{"formula": "RuB2", "sg": "Pmmn", "case": "(100) surface, 5.7 Å film", "xc": "DFT (PBEsol)", "density of states within about 0.2 eV of the Fermi energy [states/eV per atom]": 0.358}
{"formula": "bcc Sr (111) surface", "case": "10.8 Å film", "xc": "WC", "density of states within about 0.2 eV of the Fermi energy [states/eV per atom]": 0.679}